Simulation summary

Crystal, Space group, Functional, Result
Mg2Ni2PtZn5, P4/mbm, r2SCAN, optical reflectivity R at 450 nm 55 %; optical reflectivity R at 550 nm 57 %; optical reflectivity R at 633 nm 60 %; optical reflectivity R at 650 nm 60 %
MgRu2Si, Cmcm, r2SCAN, closest Ru–Si contact distance 2.36 angstrom; closest Mg–Ru contact distance 2.73 angstrom
SrYbZn2O2S2, P3m1, r2SCAN, Im ε_inter at ħω = 0.5 eV 2.5; Im ε_inter at ħω = 0.75 eV 1.2; Im ε_inter at ħω = 1 eV 1.6; Im ε_inter at ħω = 1.25 eV 1.9; Im ε_inter at ħω = 1.5 eV 1.2; Im ε_inter at ħω = 2 eV 2.1
Be8Mo3Os, P3m1, r2SCAN, Fermi-level DOS including spin-orbit effects 0.27 per eV per atom
Zr3Rh2Si4, C2/m, r2SCAN, average volume per atom 16.4 Å3/atom
AuP2Se3Y6, C2/m, r2SCAN, n(Y 4d) per atom summed over filled states 2.1; n(Au 5d) per atom summed over filled states 9.5; barycentre of the filled part of the Au 5d band referenced to the Fermi energy -5.38 eV; n(P 3p) per atom summed over filled states 4.0; barycentre of the filled part of the P 3p band referenced to the Fermi energy -3.21 eV; n(Se 4p) per atom summed over filled states 4.7
Cu6Ni, R-3m, r2SCAN, average interband ε₂ between 800 and 2500 nm 28
Pd8YZn2, C2/m, r2SCAN, "optical dielectric constant (real part, 633 nm) -3.9; absorptive part ε_2 of the complex permittivity for 633 nm light 23"